Simulation summary

Task: estimate the r²SCAN result for Ca2Ge3MnNi4 [No. 115].
Answer: resistivity times mean free path along worst axis 70.8 ×10⁻¹⁶ Ω m²

Q: What does r²SCAN give for LaCuGeF [P4/nmm]?
A: The resistivity times mean free path along worst axis is 796 ×10⁻¹⁶ Ω m².

Q: What does r²SCAN give for Rh5Y6Zn [No. 71]?
A: The resistivity times mean free path along worst axis is 15.1 ×10⁻¹⁶ Ω m².

Q: What does r²SCAN give for NiSn2Sr [No. 63]?
A: The resistivity times mean free path along worst axis is 21.0 ×10⁻¹⁶ Ω m².

Task: estimate the r²SCAN result for GaPt2Si [No. 59].
Answer: resistivity times mean free path along worst axis 14.7 ×10⁻¹⁶ Ω m²

Q: What does r²SCAN give for CaYIr [C2/m]?
A: The resistivity times mean free path along worst axis is 27.2 ×10⁻¹⁶ Ω m².

Q: What does r²SCAN give for Ta4Nb3Co6 [R-3m]?
A: The resistivity times mean free path along worst axis is 31.1 ×10⁻¹⁶ Ω m².

Q: What does r²SCAN+U give for O32TaTi15 [No. 115]?
A: The resistivity times mean free path along worst axis is 462 ×10⁻¹⁶ Ω m².

Task: estimate the r²SCAN result for As4Hf3Ni3Pd [No. 6].
Answer: resistivity times mean free path along worst axis 237 ×10⁻¹⁶ Ω m²

Q: What does r²SCAN+U give for perovskite CaFeO3 [No. 62]?
A: The resistivity times mean free path along worst axis is 36.6 ×10⁻¹⁶ Ω m² and the spin polarisation of current is 100 %.

Task: estimate the r²SCAN result for Ca2Cu2Ga [No. 71].
Answer: resistivity times mean free path along worst axis 37.7 ×10⁻¹⁶ Ω m²

Q: What does r²SCAN give for MgAu4Zn2Al [R-3m]?
A: The resistivity times mean free path along worst axis is 10.7 ×10⁻¹⁶ Ω m².

Q: What does r²SCAN give for Ca2Ge4NiPd3 [No. 115]?
A: The resistivity times mean free path along worst axis is 36.3 ×10⁻¹⁶ Ω m².

Q: What does r²SCAN give for HfNb3Ru4 [Pmmm]?
A: The resistivity times mean free path along worst axis is 16.9 ×10⁻¹⁶ Ω m² and the spin polarisation of current is 6 %.

Q: What does r²SCAN give for SrNi2Si [Pmmn]?
A: The resistivity times mean free path along worst axis is 154 ×10⁻¹⁶ Ω m².

Task: estimate the r²SCAN result for AgAl3Au4La2 [No. 115].
Answer: resistivity times mean free path along worst axis 33.5 ×10⁻¹⁶ Ω m²